Task: estimate the r²SCAN result for KSc2F7 [Cmmm].
Answer: bulk modulus 82 GPa